Simulation summary

crystal & symmetry & case & functional & E$_f$ [eV/atom] & expt. \\
\hline
Co$_2$RbF$_7$ & P4/mbm & - & r²SCAN & -2.35 & - \\
MnMg$_3$S$_4$ & Cmmm & - & r²SCAN & -1.52 & - \\
YCu5O8Cl & Immm & - & r²SCAN & -1.17 & - \\
TiAuIn & P63/mmc & no spin & r²SCAN & -0.31 & - \\
Cr$_2$PtO$_8$ & C2/m & - & r2SCAN+rVV10 & -1.39 & - \\
Be$_2$NaRbF$_6$ & P2$_1$ & - & GGA-PBEsol & -3.10 & - \\
CmFe$_4$P$_{12}$ & Im-3 & - & r²SCAN & -0.54 & - \\
NiAs-type MgPo & P63/mmc & - & HSEsol & -0.75 & - \\
Heusler SnZrRh$_2$ & - & - & GGA-PBE & -0.74 & - \\
RuBaKH$_7$ & P-42$_1$m & - & r²SCAN & -0.45 & - \\
ReCrO$_5$ & P4/n & - & r2SCAN+U & -1.81 & - \\
Ni$_2$Li$_5$F$_{12}$ & P312 & - & r2SCAN+U & -2.49 & - \\
Tl2PbZrSe4 & C2/c & - & r2SCAN+rVV10 & -0.97 & - \\
FeMnBi$_2$O$_6$ & Cm & - & r2SCAN+rVV10 & -1.61 & - \\
HfZnLu$_2$O$_6$ & Pna2$_1$ & - & r2SCANh & -3.41 & - \\
strontium sulfate & Cmcm & - & GGA-PBE & -2.22 & SrSO4 (Pnma): formation enthalpy -1453.1 kJ/mol, or -2.5101 eV/atom (298 K) \\
cobalt antimony sulfide & P2$_1$3 & - & GGA-PBE & -0.35 & - \\
LuMn$_2$O$_6$H & Cm & - & r²SCAN & -2.37 & - \\
CdCu$_4$Y & F-43m & - & r²SCAN & -0.25 & - \\
Ti$_2$PbSrO$_6$ & R3m & - & r²SCAN & -2.99 & - \\
BiMg$_3$Sb & P3m1 & - & HSE06+D3 & -0.40 & - \\
beryllium imide & P4/nmm & - & HSE & -0.85 & - \\
Sn$_3$Ni$_2$Ce$_{12}$ & I4/mmm & - & r²SCAN & -0.36 & - \\
elpasolite ScNaCs$_2$Br$_6$ & Fm-3m & - & r2SCAN+rVV10 & -2.04 & - \\
Fe$_3$Mn$_3$LiP$_4$ & P-6m2 & - & r²SCAN & -0.52 & - \\
CsTl2VO4 & Imm2 & - & r2SCAN+rVV10 & -1.92 & - \\
Be$_3$W$_2$V & P6$_3$/mmc & - & r²SCAN & -0.04 & - \\
KY(CO3)2 & P-6 & - & r2SCANh & -2.29 & - \\
Na2RuVO6 & P1 & - & r²SCAN & -1.88 & - \\
Co$_2$CaP$_2$ & I4/mmm & no spin & GGA-PBE & -0.85 & - \\
Ti4Fe3Co5 & P-6m2 & - & r²SCAN & -0.22 & - \\
Li$_5$Te$_2$Cl & Imm2 & - & HSEsol & -1.30 & - \\